r2SCAN meta-GGA predicts that a Zn atom (bonded to 4 O; 3.16 Å from the defect) at an O vacancy (charge +2; the missing O was bonded to 2 Ga and 1 Zn; nearest metals Ga at 1.9 Å, Ga at 2.0 Å, Zn at 2.0 Å, Zn at 3.2 Å and Ga at 3.3 Å) in amorphous Ga-Zn-O with Ga:Zn = 2:1 (remark: not checked against measurements; a learned potential made the glass; includes a lasting rearrangement of the glass; without the cell's charged background, about 0.2 eV higher per unit of positive charge; with the core hole its sign may differ) has an initial-state Zn 1s binding-energy shift (relative to its element's mean in the defect-free film) of 0.08 eV and an initial-state Zn 1s binding-energy shift (relative to the same atom without the defect) of -0.05 eV.

r2SCAN meta-GGA gives a Zn atom (bonded to 4 O; 3.97 Å from the defect) at an O vacancy (charge 0; the missing O was bonded to 1 In and 2 Zn; nearest metals Zn at 1.6 Å, Zn at 1.7 Å, In at 1.8 Å, Zn at 2.8 Å and In at 3.0 Å) in amorphous In-Ga-Zn oxide (In:Ga:Zn = 1:1:4) (remark: not checked against measurements; a learned potential made the glass; with the core hole its sign may differ) an initial-state Zn 1s binding-energy shift (relative to its element's mean in the defect-free film) of 0.13 eV and an initial-state Zn 1s binding-energy shift (relative to the same atom without the defect) of -0.14 eV.

r2SCAN meta-GGA predicts that a Zn atom (bonded to 4 O; 2.54 Å from the defect) at interstitial H (charge +1; as a hydroxyl; nearest metals In at 2.4 Å, Zn at 2.5 Å, Zn at 2.6 Å, In at 2.6 Å and In at 2.6 Å) in amorphous InGaZnO_x (In/Ga/Zn molar ratio 3/1/1) (remark: not checked against measurements; a learned potential made the glass; without the cell's charged background, about 0.2 eV higher per unit of positive charge; with the core hole its sign may differ) has an initial-state Zn 1s binding-energy shift (relative to its element's mean in the defect-free film) of 0.18 eV and an initial-state Zn 1s binding-energy shift (relative to the same atom without the defect) of 0.06 eV.

r2SCAN meta-GGA predicts that a Zn atom (bonded to 5 O; to 4 O without the defect; 2.52 Å from the defect) at interstitial H (charge -1; as a hydroxyl; nearest metals Zn at 2.5 Å, Zn at 2.6 Å, Zn at 2.7 Å, Zn at 2.7 Å and Zn at 2.8 Å) in amorphous In-Zn-O with In:Zn = 1:3 (remark: not checked against measurements; a learned potential made the glass; it may ionize in a larger cell; metals trap two of the electrons, and in HSE06 such forms are almost never as stable as charge +1; includes a lasting rearrangement of the glass; without the cell's charged background, about 0.2 eV higher per unit of positive charge; with the core hole its sign may differ) has an initial-state Zn 1s binding-energy shift (relative to its element's mean in the defect-free film) of 0.34 eV and an initial-state Zn 1s binding-energy shift (relative to the same atom without the defect) of -0.19 eV.

r2SCAN meta-GGA gives a Zn atom (with a share of the trapped electrons; neighbours O at 1.95, 1.95 and 2.25 Å; nearest metal Zn at 2.35 Å; 2.14 Å from the defect) at an O vacancy holding one H (charge -1; as H on metal; the missing O was bonded to 1 In and 3 Zn; nearest metals Zn at 1.9 Å, Zn at 2.0 Å, Zn at 2.1 Å, In at 2.6 Å and Zn at 3.1 Å) in amorphous In-Zn-O with In:Zn = 1:5 (remark: not checked against measurements; a learned potential made the glass; metals trap two of the electrons, and in HSE06 such forms are almost never as stable as charge +1; without the cell's charged background, about 0.2 eV higher per unit of positive charge; with the core hole its sign may differ) an initial-state Zn 1s binding-energy shift (relative to its element's mean in the defect-free film) of 1.02 eV and an initial-state Zn 1s binding-energy shift (relative to the same atom without the defect) of 1.14 eV.

r2SCAN meta-GGA predicts that a Zn atom (neighbours O at 1.94, 1.95, 1.97 and 2.05 Å; nearest metal Zn at 2.74 Å) in amorphous Ga-Zn-O with Ga:Zn = 1:2 (pristine structure from quench run 5) (remark: not checked against measurements; a learned potential made the glass) has an initial-state Zn 1s binding-energy shift (relative to its element's mean in the defect-free film) of 0.27 eV.

r2SCAN meta-GGA gives a Zn atom (bonded to 4 O; 3.24 Å from the defect) at an O vacancy (charge +2; the missing O was bonded to 2 In and 1 Ga; nearest metals Ga at 1.8 Å, In at 2.4 Å, In at 2.6 Å, Zn at 3.2 Å and In at 3.5 Å) in amorphous InGaZnO_x (In/Ga/Zn molar ratio 5/1/6) (remark: not checked against measurements; a learned potential made the glass; without the cell's charged background, about 0.2 eV higher per unit of positive charge; with the core hole its sign may differ) an initial-state Zn 1s binding-energy shift (relative to its element's mean in the defect-free film) of 0.11 eV and an initial-state Zn 1s binding-energy shift (relative to the same atom without the defect) of 0.06 eV.

r2SCAN meta-GGA gives a Zn atom (bonded to 4 O; 2.98 Å from the defect) (the higher in shift of 2 such) at interstitial H (charge -1; as H on metal; nearest metals In at 1.8 Å, Zn at 1.9 Å, Zn at 2.5 Å, Zn at 3.0 Å and Zn at 3.0 Å) in amorphous InGaZnO_x (In/Ga/Zn molar ratio 1/3/6) (remark: not checked against measurements; a learned potential made the glass; usually not the lowest form at this charge; without the cell's charged background, about 0.2 eV higher per unit of positive charge; with the core hole its sign may differ) an initial-state Zn 1s binding-energy shift (relative to its element's mean in the defect-free film) of -0.14 eV and an initial-state Zn 1s binding-energy shift (relative to the same atom without the defect) of -0.05 eV.

r2SCAN meta-GGA predicts that a Zn atom (neighbours O at 1.94, 1.98 and 2.03 Å; H at 1.68 Å; nearest metal Zn at 2.90 Å; 1.68 Å from the defect) at an O vacancy holding two H (charge 0; as two H on metals; the missing O was bonded to 4 Zn; nearest metals Zn at 2.0 Å, Zn at 2.1 Å, Zn at 2.4 Å, Zn at 2.8 Å and Zn at 2.9 Å) in amorphous Ga-Zn-O with Ga:Zn = 1:5 (remark: not checked against measurements; a learned potential made the glass; includes a lasting rearrangement of the glass; with the core hole its sign may differ) has an initial-state Zn 1s binding-energy shift (relative to its element's mean in the defect-free film) of 0.92 eV and an initial-state Zn 1s binding-energy shift (relative to the same atom without the defect) of 0.64 eV.

r2SCAN meta-GGA gives a Zn atom (bonded to 4 O; 3.25 Å from the defect) at an O vacancy (charge +2; the missing O was bonded to 2 Ga and 1 Zn; nearest metals Ga at 1.9 Å, Zn at 2.3 Å, Ga at 2.6 Å, Zn at 3.2 Å and Zn at 3.2 Å) in amorphous InGaZnO_x (In/Ga/Zn molar ratio 1/2/1) (remark: not checked against measurements; a learned potential made the glass; without the cell's charged background, about 0.2 eV higher per unit of positive charge; with the core hole its sign may differ) an initial-state Zn 1s binding-energy shift (relative to its element's mean in the defect-free film) of 0.19 eV and an initial-state Zn 1s binding-energy shift (relative to the same atom without the defect) of -0.12 eV.

r2SCAN meta-GGA predicts that a Zn atom (bonded to 4 O; 3.90 Å from the defect) at an O vacancy (charge +2; the missing O was bonded to 4 In; nearest metals In at 2.3 Å, In at 2.4 Å, In at 2.5 Å, In at 2.6 Å and Ga at 3.5 Å) in amorphous InGaZnO_x (In/Ga/Zn molar ratio 3/1/2) (remark: not checked against measurements; a learned potential made the glass; without the cell's charged background, about 0.2 eV higher per unit of positive charge; with the core hole its sign may differ) has an initial-state Zn 1s binding-energy shift (relative to its element's mean in the defect-free film) of -0.23 eV and an initial-state Zn 1s binding-energy shift (relative to the same atom without the defect) of 0.14 eV.

r2SCAN meta-GGA predicts that a Zn atom (bonded to 4 O; 3.99 Å from the defect) at interstitial H (charge -1; as H on metal; nearest metals Zn at 1.6 Å, Ga at 2.1 Å, Ga at 2.4 Å, Zn at 3.0 Å and Zn at 3.1 Å) in amorphous Ga-Zn oxide (Ga:Zn = 1:1) (remark: not checked against measurements; a learned potential made the glass; usually not the lowest form at this charge; without the cell's charged background, about 0.2 eV higher per unit of positive charge; with the core hole its sign may differ) has an initial-state Zn 1s binding-energy shift (relative to its element's mean in the defect-free film) of 0.01 eV and an initial-state Zn 1s binding-energy shift (relative to the same atom without the defect) of 0.03 eV.

r2SCAN meta-GGA predicts that a Zn atom (bonded to 4 O; to 5 O without the defect; 3.08 Å from the defect) at an O vacancy holding one H (charge -1; as H on metal; the missing O was bonded to 2 In and 2 Zn; nearest metals In at 2.2 Å, In at 2.3 Å, Zn at 2.4 Å, Ga at 2.9 Å and Zn at 3.0 Å) in amorphous InGaZnO_x (In/Ga/Zn molar ratio 2/1/3) (remark: not checked against measurements; a learned potential made the glass; it may ionize in a larger cell; metals trap two of the electrons, and in HSE06 such forms are almost never as stable as charge +1; without the cell's charged background, about 0.2 eV higher per unit of positive charge; with the core hole its sign may differ) has an initial-state Zn 1s binding-energy shift (relative to its element's mean in the defect-free film) of 0.42 eV and an initial-state Zn 1s binding-energy shift (relative to the same atom without the defect) of 0.41 eV.

r2SCAN meta-GGA predicts that a Zn atom (bonded to 5 O; 2.84 Å from the defect) at interstitial H (charge -1; as a hydroxyl; nearest metals Ga at 2.4 Å, Zn at 2.5 Å, In at 2.6 Å, Zn at 2.8 Å and Zn at 2.8 Å) in amorphous In-Ga-Zn oxide (In:Ga:Zn = 1:3:2) (remark: not checked against measurements; a learned potential made the glass; metals trap two of the electrons, and in HSE06 such forms are almost never as stable as charge +1; without the cell's charged background, about 0.2 eV higher per unit of positive charge; with the core hole its sign may differ) has an initial-state Zn 1s binding-energy shift (relative to its element's mean in the defect-free film) of 0.23 eV and an initial-state Zn 1s binding-energy shift (relative to the same atom without the defect) of 0.19 eV.

r2SCAN meta-GGA gives a Zn atom (bonded to 5 O; to 4 O without the defect; 2.62 Å from the defect) at interstitial H (charge +1; as a hydroxyl; nearest metals Zn at 2.5 Å, Zn at 2.6 Å, Zn at 2.6 Å, In at 2.6 Å and In at 2.8 Å) in amorphous In-Zn oxide (In:Zn = 1:1) (remark: not checked against measurements; a learned potential made the glass; without the cell's charged background, about 0.2 eV higher per unit of positive charge; with the core hole its sign may differ) an initial-state Zn 1s binding-energy shift (relative to its element's mean in the defect-free film) of -0.10 eV and an initial-state Zn 1s binding-energy shift (relative to the same atom without the defect) of -0.01 eV.

r2SCAN meta-GGA predicts that a Zn atom (bonded to 5 O; to 4 O without the defect; 3.49 Å from the defect) at an O vacancy (charge 0; the missing O was bonded to 3 In; nearest metals In at 1.3 Å, In at 1.7 Å, In at 3.4 Å, Zn at 3.5 Å and In at 3.5 Å) in amorphous In-Zn-O with In:Zn = 2:1 (remark: not checked against measurements; a learned potential made the glass; the structure isn't a minimum in HSE06; it may ionize in a larger cell; includes a lasting rearrangement of the glass; with the core hole its sign may differ) has an initial-state Zn 1s binding-energy shift (relative to its element's mean in the defect-free film) of 0.10 eV and an initial-state Zn 1s binding-energy shift (relative to the same atom without the defect) of -0.53 eV.